Relaxed structures from a DFT study of amorphous Ti30Si45O25; melt-quenched

They can include metastable forms, forms that only their symmetry keeps from distorting, and reference structures, such as a clean host or a free molecule. Many lattices were held, and may come from another functional. Learned potentials proposed many of the starting structures, and made any amorphous part.

A cell of the glass (35 O, 63 Si and 42 Ti atoms), relaxed in PBEsol with its volume free:
140
Lattice="12.5521 0 0 0 12.5521 0 0 0 12.5521" pbc="T T T"
Si 5.865 5.388 0.162
O 9.646 12.104 0.341
Si 5.092 0.604 0.553
Ti 1.8 4.576 0.607
Ti 8.096 6.67 0.69
O 12.21 8.231 0.715
Si 3.572 6.314 0.754
O 1.656 0.772 0.992
O 10.02 6.206 0.973
O 8.944 8.453 1.023
Si 10.896 11.24 0.987
Ti 9.798 4.319 1.265
O 6.535 8.004 1.268
O 7.306 10.559 1.414
O 10.444 2.293 1.527
O 0.664 3.25 1.511
Si 2.038 10.24 1.495
Si 7.18 1.266 1.551
O 0.444 5.751 1.587
Ti 1.224 7.464 1.631
Ti 10.592 7.902 1.596
O 11.971 12.253 1.631
Ti 12.388 1.624 1.67
Si 3.665 2.786 1.671
Si 3.673 8.453 1.674
O 10.625 10.036 1.983
Si 5.558 4.134 2.185
Ti 6.127 11.688 2.346
Ti 3.056 0.122 2.405
Si 7.77 3.309 2.529
Ti 5.559 6.75 2.537
Ti 7.647 8.898 2.526
O 10.913 4.438 2.794
Si 3.292 5.142 2.913
Ti 0.184 4.516 2.995
O 4.458 11.421 3.251
O 11.993 1.825 3.511
Ti 10.163 2.72 3.532
Si 7.993 6.249 3.456
O 10.717 7.929 3.466
Si 0.929 9.482 3.539
Ti 3.637 9.751 3.875
O 8.88 9.841 3.883
Ti 10.845 10.084 3.897
Si 3.702 1.942 3.953
O 6.802 11.964 4.096
Ti 7.629 1.166 4.216
O 0.216 6.014 4.197
O 9.509 1.108 4.378
O 1.165 3.592 4.39
Si 1.784 11.576 4.44
Si 3.869 7.037 4.477
Ti 1.03 1.742 4.643
Si 6.398 8.181 4.64
Si 5.847 5.275 4.696
O 11.226 11.672 4.739
Ti 12.19 7.711 4.879
Ti 9.169 8.066 4.936
Si 7.582 3.701 4.991
O 10.773 3.749 5.115
Ti 4.849 12.259 5.142
Ti 1.72 5.347 5.21
Ti 7.559 10.523 5.208
Si 3.922 3.924 5.337
Si 2.091 8.382 5.305
Si 5.579 2.129 5.521
Ti 9.65 5.19 5.577
O 10.916 9.276 5.64
O 10.573 6.838 5.81
Ti 10.617 0.505 5.909
Si 5.308 9.721 6.037
O 12.162 1.708 6.081
Ti 12.494 10.748 6.082
Si 7.358 6.486 6.153
O 2.023 1.668 6.307
Si 6.977 0.212 6.792
O 0.538 4.613 6.787
Si 3.638 6.353 6.808
Ti 2.85 10.575 6.783
O 3.804 12.264 6.817
O 9.832 2.068 6.913
Si 8.172 2.324 6.917
Ti 11.411 3.35 6.929
Si 8.945 11.384 7.108
Ti 3.671 1.631 7.228
Si 0.728 8.476 7.194
Si 8.231 8.948 7.16
Ti 10.832 8.145 7.347
O 9.947 4.7 7.415
Ti 0.679 0.827 7.506
O 1.202 11.446 7.461
Si 5.771 3.107 7.793
Si 1.518 5.411 7.945
Ti 7.831 4.598 8.045
Si 5.299 5.52 8.347
Si 2.831 8.18 8.262
Si 4.882 9.455 8.324
Si 10.856 12.332 8.391
Si 7.544 7.138 8.52
Si 3.276 3.968 8.665
O 11.06 6.894 8.804
Si 10.012 10.065 8.837
Ti 0.18 10.407 8.933
Si 6.628 0.417 9.079
Ti 10.617 5.066 9.2
Si 12.23 2.714 9.316
Si 2.382 1.575 9.407
Ti 0.305 7.227 9.431
Si 5.433 7.539 9.694
Si 6.171 10.826 9.809
Si 8.819 0.711 9.904
Si 4.816 1.742 9.895
Si 8.922 3.022 9.859
Si 0.371 0.191 9.977
Si 6.436 4.119 10.173
O 12.519 8.965 10.221
Si 8.495 5.61 10.53
Si 8.318 10.087 10.546
Si 0.349 4.768 10.588
Si 3.132 7.943 10.587
Si 2.222 11.271 10.623
Ti 4.081 5.538 10.831
Si 2.555 3.454 10.945
Si 7.59 7.865 10.888
Ti 10.508 11.747 10.874
Si 4.535 11.622 11.3
Si 11.729 1.562 11.418
Si 10.602 3.846 11.406
Si 6.945 1.477 11.571
Si 1.596 6.59 11.638
Ti 2.884 1.08 11.942
Ti 0.76 9.133 11.911
Ti 5.094 3.102 12.075
Si 3.519 9.667 12.12
O 11.673 10.649 12.191
Ti 5.383 7.801 12.295
Ti 9.371 1.736 12.425
Si 7.749 3.843 12.356
Ti 0.631 12.099 12.433
Ti 7.697 11.724 12.483

A cell of the glass (35 O, 63 Si and 42 Ti atoms), relaxed in PBEsol with its volume free:
140
Lattice="12.4937 0 0 0 12.4937 0 0 0 12.4937" pbc="T T T"
O 6.178 11.557 0.136
O 9.225 2.521 0.207
Ti 5.242 3.678 0.18
Ti 7.408 7.994 0.367
Ti 10.005 0.728 0.537
Si 2.842 3.243 0.545
Si 7.19 5.179 0.565
Ti 7.959 10.97 0.625
Ti 5.058 10.03 0.691
O 11.77 1.667 0.818
Si 9.966 7.322 0.98
Si 3.114 7.771 0.97
O 11.136 11.696 1.048
Ti 1.574 9.809 1.098
Ti 0.52 12.371 1.079
O 8.156 0.366 1.243
Ti 7.526 2.168 1.163
O 6.849 9.463 1.549
Si 3.26 11.789 1.51
Ti 11.956 5.319 1.854
Si 0.331 7.737 1.861
O 9.218 10.325 1.927
O 10.629 3.864 1.961
Ti 11.124 9.926 1.961
Si 5.125 1.935 2.239
Ti 2.444 1.553 2.521
Si 7.426 6.422 2.51
O 0.466 10.805 2.499
Ti 11.852 2.344 2.646
Si 4.219 4.139 2.606
Si 2.052 6.214 2.575
Si 1.46 3.894 2.672
O 0.605 0.792 2.806
O 7.93 3.039 2.805
Si 3.658 9.542 2.812
Ti 8.472 8.837 2.883
Si 10.698 7.45 3.219
Si 9.866 0.943 3.453
O 7.294 12.139 3.619
Ti 9.5 3.61 3.696
Si 5.492 5.972 3.79
Ti 7.223 1.491 3.906
Ti 11.993 12.094 3.891
Ti 1.499 10.171 4.223
O 2.642 1.129 4.368
Si 3.961 7.676 4.36
O 7.647 9.588 4.381
Si 12.339 3.998 4.506
Si 8.677 6.265 4.456
Ti 0.493 7.338 4.52
Si 11.051 9.59 4.46
Ti 4.226 2.197 4.728
Ti 2.948 5.264 4.723
Si 7.854 11.154 4.79
Si 3.978 10.826 4.899
Si 10.899 5.753 5.042
O 5.837 1.244 5.2
Si 11.216 1.973 5.205
O 0.813 11.778 5.241
Si 5.802 4.167 5.272
O 1.613 8.699 5.359
Si 10.016 11.726 5.474
Si 8.897 1.989 5.811
O 2.76 3.493 5.768
O 1.475 6.152 5.861
Ti 2.484 0.074 5.986
Si 8.168 4.202 6.07
O 6.959 11.532 6.131
Si 1.147 3.197 6.19
Si 4.844 8.924 6.217
Si 4.855 6.144 6.401
Si 11.126 8.37 6.429
Si 7.497 6.74 6.507
Ti 5.23 12.442 6.465
O 3.896 1.368 6.682
O 1.232 1.575 6.733
Ti 12.172 0.123 6.843
Ti 2.617 7.503 6.831
Ti 12.414 6.22 7.169
Ti 4.187 3.452 7.264
Si 6.938 8.916 7.366
Si 3.381 10.342 7.409
Si 9.689 6.839 7.498
Si 9.625 0.485 7.622
Si 10.082 10.188 7.57
O 1.007 3.918 7.673
Si 10.459 4.525 7.659
Ti 6.508 4.781 7.899
Ti 7.523 11.281 7.993
O 5.816 2.792 8.063
Si 1.139 10.797 8.115
Si 0.205 8.598 8.282
O 5.8 12.243 8.256
Ti 8.624 2.906 8.44
Si 11.172 2.135 8.665
Ti 1.659 2.213 8.662
Si 4.334 5.999 8.71
O 3.246 3.162 8.95
Si 6.557 7.183 8.897
O 2.56 0.539 9.013
Si 1.98 6.142 8.981
Si 11.277 11.758 9.114
Ti 4.123 12.047 9.364
Ti 0.111 4.493 9.476
O 7.282 4.133 9.606
Si 11.399 6.715 9.561
Si 2.395 8.42 9.64
Si 9.075 7.627 9.689
Si 10.84 9.301 9.815
Ti 6.057 2.374 9.887
O 7.677 11.177 9.892
O 7.957 1.79 10.009
Si 4.448 9.581 10.018
Ti 8.923 0.113 10.103
Si 10.222 4.245 10.092
Ti 7.105 9.328 10.197
Ti 1.169 12.394 10.276
O 5.036 0.88 10.432
Ti 3.099 4.278 10.602
O 5.024 3.779 10.685
Ti 6.086 5.585 10.726
Si 11.38 1.074 10.817
Si 1.052 9.969 10.932
Si 0.78 2.483 10.975
Ti 8.177 3.522 11.322
Si 1.99 6.625 11.402
Si 8.883 6.022 11.536
Si 5.226 7.95 11.591
Si 3.073 11.067 11.631
Ti 11.27 11.108 11.593
O 8.139 9.429 11.841
O 9.26 11.746 11.849
O 6.5 2.226 12.017
Si 12.094 6.487 11.997
Si 2.389 1.001 12.347
Si 0.931 4.468 12.301
Si 11.823 8.791 12.286
Ti 4.977 0.544 12.354
Ti 11.083 3.333 12.406
Si 4.166 5.956 12.45

A cell of the glass (35 O, 63 Si and 42 Ti atoms), relaxed in PBEsol with its volume free:
140
Lattice="12.5519 0 0 0 12.5519 0 0 0 12.5519" pbc="T T T"
Si 4.819 9.357 0.027
O 5.022 0.076 0.161
O 8.001 5.239 0.199
Si 7.274 8.958 0.389
Ti 9.865 7.839 0.47
Ti 2.014 2.82 0.567
Ti 2.849 7.882 0.601
O 3.834 3.333 0.678
O 2.448 11.928 0.733
O 6.174 2.218 0.859
Si 10.887 1.868 1.245
O 11.95 3.186 1.197
Ti 4.449 5.21 1.174
Ti 4.162 11.467 1.423
Si 12.204 9.953 1.504
Si 8.321 11.809 1.454
O 6.079 6.271 1.693
O 1.592 1.546 1.812
O 12.253 5.656 1.836
O 11.671 0.574 1.923
O 9.011 6.799 1.936
Si 9.915 10.063 1.901
Ti 1.045 12.228 2.003
Si 9.051 3.006 2.109
Si 6.52 10.341 2.264
Ti 7.793 5.342 2.383
Ti 0.249 7.464 2.36
Si 1.923 9.644 2.433
Si 2.095 4.567 2.523
Si 4.341 9.105 2.499
Ti 6.495 2.51 2.702
Ti 11.386 4.244 2.927
Si 2.745 6.755 2.871
Si 8.445 0.857 3.186
Si 5.694 12.529 3.257
Ti 5.341 6.956 3.43
Ti 2.186 2.239 3.526
Si 4.37 3.989 3.511
Ti 9.448 7.573 3.627
O 11.332 7.832 3.585
O 0.219 11.564 3.694
Si 3.182 12.389 3.662
Ti 10.986 12.384 3.665
Ti 8.555 10.781 3.957
Si 11.907 2.214 4.52
Si 1.517 8.491 4.488
Si 4.482 1.774 4.582
Ti 9.421 2.734 4.603
Si 0.804 4.149 4.568
Si 7.06 3.836 4.823
Si 10.054 5.365 4.824
O 8.877 9.023 4.759
Si 7.452 6.244 4.861
Si 4.79 9.088 4.957
Si 3.317 7.137 5.193
Si 6.403 11.061 5.189
Ti 6.824 1.085 5.311
Ti 0.581 10.934 5.441
Si 9.172 0.332 5.506
Si 1.226 1.068 5.454
Si 4.547 5.201 5.53
Ti 11.83 7.646 5.477
Si 3.679 11.161 5.508
Ti 7.196 8.648 5.633
O 11.675 9.601 5.616
Si 10.502 10.816 5.596
Ti 2.874 3.272 6.165
Si 0.939 5.566 6.358
O 2.244 11.051 6.435
Si 5.433 3.02 6.533
Ti 11.55 0.671 6.597
Si 8.713 4.199 6.573
Ti 11.337 3.709 6.709
Ti 2.792 9.095 6.728
Ti 9.265 6.763 6.843
Si 5.188 12.158 6.973
Si 5.014 7.918 7.17
O 10.833 7.855 7.235
Ti 6.314 5.549 7.252
Si 1.11 7.585 7.552
Ti 9.067 1.641 7.727
Si 1.294 1.835 7.694
O 10.934 2.12 7.728
Ti 3.255 6.048 7.711
Si 9.766 11.493 7.688
Si 6.489 1.344 7.872
Si 6.966 10.424 7.877
Si 3.687 1.37 7.979
Si 7.294 7.914 8.071
Si 1.054 4.09 8.16
Si 12.191 11.292 8.271
Si 4.617 10.055 8.392
Si 7.451 3.657 8.485
Si 10.406 5.113 8.682
Si 11.526 7.18 8.652
O 4.907 5.242 8.789
Si 1.348 9.728 8.868
Si 2.91 11.754 8.873
Ti 4.973 3.297 9.102
Si 8.228 5.895 9.147
Si 9.012 9.267 9.107
Si 0.575 0.529 9.567
O 9.206 1.094 9.706
O 2.923 6.699 9.679
Ti 8.384 11.677 9.815
O 11.951 1.546 10.137
Ti 1.21 7.443 10.105
Ti 7.387 1.852 10.158
Ti 6.31 9.012 10.304
Si 10.853 10.83 10.306
Si 1.587 4.344 10.423
O 3.227 4.142 10.483
Ti 4.299 5.846 10.615
Si 11.07 8.491 10.609
Si 4.324 10.764 10.642
O 5.592 7.217 10.694
O 7.02 0.131 10.836
Ti 10.409 2.159 10.776
O 5.658 2.594 10.892
Si 8.605 7.771 10.891
O 0.779 5.711 11.045
O 8.444 3.133 11.268
Si 2.171 9.594 11.295
O 10.908 3.908 11.365
Ti 9.404 5.147 11.375
Ti 2.332 12.256 11.385
O 0.939 3.443 11.674
O 2.795 1.51 11.821
Si 0.126 10.969 11.926
O 5.592 4.946 12.015
Si 8.992 10.292 12.017
Ti 6.522 11.378 12.146
Ti 6.717 6.655 12.215
O 10.466 1.272 12.328
Ti 4.631 1.857 12.269
Ti 6.96 3.616 12.432
O 10.697 6.086 12.401
O 3.493 6.3 12.372
Si 0.213 8.327 12.415
Ti 12.169 4.843 12.54
